crystal  symmetry  system  method  remark  result
Al1 As8 Ga7  F-43m  Pb_{Al}, atomically ordered alloy  r2SCAN meta-GGA  -  unpaired electrons (charge +1) 0.0; unpaired electrons (charge 0) 1; local moment on the Pb atom (charge 0, in its PAW sphere) 0.09 μB
lone Ta atom adsorbed on Cu(100) with both in-plane lattice constants expanded by 3%  -  -  transition-state theory on PBEsol with r2SCAN+rVV10's prefactor  not checked against measurements; the adatom is metastable, as it's lower once it enters or rearranges the surface; functionals disagree on its spin  rate per path of hopping in the easiest direction (25 °C) 0.031 s⁻¹; rate per path of hopping in the easiest direction (100 °C) 19 s⁻¹; rate per path of hopping in the easiest direction (250 °C) 29000 s⁻¹; rate per path of hopping in the easiest direction (400 °C) 1.7e+06 s⁻¹
zinc-blende gallium phosphide  -  Nb_{Ga}, charge +2, atom: P with 1 Nb at 2.39 Å and 3 Ga at 2.43 Å, 2.4 Å from the defect  HSE06 ΔSCF on r2SCAN geometries  such values missed their lab check, which had only other elements; one k-point can split like atoms by about 0.3 eV  core-level P 2p binding-energy shift (relative to the perfect crystal) 0.69 eV
sinoite (disilicon dinitride oxide)  -  P_{Si}-Al_{Si} associate, charge state 0, C1 symmetry  PBEsol at r2SCAN's lattice  -  bond length P-O (at the defect) 1.527 Å
non-crystalline SnO2  -  reaction Sn-O + HBr → Sn-Br + H-O of one molecule with one Sn-O bond, one scissile bond of 1.93 Å selected for a low-lying transition state, with 5 O around the target Sn and 2 Sn around the leaving O, whose other bond is at 128° to it  r2SCAN+rVV10  this method missed its lab check on reaction energies; a learned potential made the glass; the search is unsure in glasses with a metal; the molecule falls apart with no barrier; the attacked bond doesn't fully break  free energy of reaction (each gas at 1 bar, 25 °C) 0.96 eV; free energy of reaction (each gas at 1 bar, 400 °C) 1.59 eV; free energy of reaction (each gas at 1 bar, 900 °C) 2.40 eV
monoclinic ZrO2  P21/c  Cl on O's site next to Ta on Zr's site, charge 0, spin 1, on the O site with 3 Zr at a mean 2.09 Å, about C1 symmetry, nucleus: Zr with 7 O at 2.05 to 2.28 Å, 3.19 Å from the atom with the most spin  DD-PBE0 on HSE06 geometries  -  net spin on the atom (in its Voronoi cell) 0.062 electrons
zircon-type ZrSiO4  -  V_{O}-P_{Si} associate, charge +1, atom: Zr with 7 O at 2.06 to 2.27 Å, 2.2 Å from the defect  PBEsol ΔSCF on r2SCAN geometries  such values missed their lab check, which had only other elements  core-level Zr 3d binding-energy shift (relative to the perfect crystal) 0.33 eV
zinc-blende gallium arsenide  -  Rh_{i}, lowest-energy configuration for each charge state  DD-r2SCAN  -  lowest principal value of the elastic dipole (positive if it expands the crystal) (charge -1, Fermi level at the valence band top) 5.0 eV; middle principal value of the elastic dipole (positive if it expands the crystal) (charge -1, Fermi level at the valence band top) 5.0 eV; highest principal value of the elastic dipole (positive if it expands the crystal) (charge -1, Fermi level at the valence band top) 5.6 eV
hexagonal lanthana  P-3m1  Cu_{La}, charge +1, spin 1/2, about C1 symmetry, nucleus: La with 7 O at 2.33 to 2.81 Å, 2.81 Å from the atom with the most spin  DD-PBE0 on HSE06 geometries  a lower, rearranged state exists; the isotropic part lacks core polarization  isotropic ¹³⁹La hyperfine coupling a -12.5 MHz; axial ¹³⁹La hyperfine coupling b (A∥ = a + 2b) -0.80 MHz
corundum (aluminum oxide)  -  Pt_{Al}, charge +2, spin 1/2, about C1 symmetry, nucleus: O with 3 Al at 1.91 to 2.10 Å and 1 Pt at 1.96 Å, 1.96 Å from the atom with the most spin  DD-PBE0 on HSE06 geometries  -  isotropic ¹⁷O hyperfine coupling a -2.90 MHz; axial ¹⁷O hyperfine coupling b (A∥ = a + 2b) -5.28 MHz; quadrupole coupling eQVzz/h of ¹⁷O -6.57 MHz; net spin on the atom (in its Voronoi cell) 0.023 electrons
amorphous SiO2 with a surface OH concentration of 4.1 per nm²  -  reaction O-H* + O-SiHCl2* → (O)2SiHCl* + HCl (later ligand exchange; following O-H* + SiHCl3 → O-SiHCl2* + HCl; the grafted Si is bonded to one O of the surface), 1.45 nm² supercell  RPBE//r2SCAN+rVV10  r2SCAN+rVV10 missed its lab check on barriers; one patch of a glass that a learned potential made  activation barrier (largest rise from a minimum to a saddle) 1.18 eV; reverse barrier (largest rise from a minimum to a saddle) 1.08 eV
bare wurtzite ZnO(10-10)  -  ordered monolayer of the phosphonic acid C6H7O3P (R-PO(OH)2 → RPO3H* + H*, R = phenyl, H* on a surface anion)  r2SCAN+rVV10 on rev-vdW-DF2 geometries  this kind of calculation missed its lab check; at one density or more, protons moved, so the layer isn't quite the equation's product  packing density with the lowest energy per molecule (out of 2.39, 2.98 and 3.98) 2.39 molecules/nm²
amorphous In-Zn oxide (In:Zn = 1:2)  -  O atom (bonded to 3 Zn; 1.67 Å from the defect) at interstitial H (charge -1; as a hydroxyl; nearest metals Zn at 2.2 Å, Zn at 2.5 Å, Zn at 2.6 Å, In at 2.8 Å and In at 2.9 Å)  HSE06 on r2SCAN geometries  such values missed their lab check; a learned potential made the glass; it may ionize in a larger cell; metals trap two of the electrons, and in HSE06 such forms are almost never as stable as charge +1  quadrupole coupling C_Q of ¹⁷O 4.59 MHz
the gas-phase dissociation Pt(CO)2(NCMe) → Pt(CO)2 + MeCN  -  NCMe: acetonitrile  ωB97M-V//ωB97X-D3(BJ)  not checked against measurements  bond dissociation energy at 0 K 0.43 eV
S-doped InN (P63mc, 1.39% of N sites substituted, 4.5×10²⁰ cm⁻³)  -  periodic neutral impurities, r2SCAN lattice of the undoped host, spin-orbit coupling neglected  LAK on r2SCAN geometries  the same calculation in HSE06 missed its lab check  Fermi level above the valence band edge 1.535 eV; rise of the absorption edge 1.292 eV; optical effective mass of the electrons 0.325 m_e; unscreened plasma energy 1.37 eV
HZO  Pc  Pt_{Hf}, polar orthorhombic phase, Hf and Zr in alternate (001) planes, charge -3, spin 1/2, about C1 symmetry, nucleus: Hf with 7 O at 1.99 to 2.29 Å, 3.21 Å from the atom with the most spin  HSE06 hybrid DFT  hardly checked against measurements for such a metal; this charge is never the stable one; the isotropic part lacks core polarization  principal ¹⁷⁷Hf hyperfine value (smallest in size) -3.64 MHz; principal ¹⁷⁷Hf hyperfine value (middle in size) -3.93 MHz; principal ¹⁷⁷Hf hyperfine value (largest in size) -4.58 MHz